compound; symmetry; theory; crystal density [g/cm3]; DOS at EF [per eV per atom]
Ga1 Ni3 Te2; P6₃/mmc, #194; DFT (LDA); 8.14; 0.63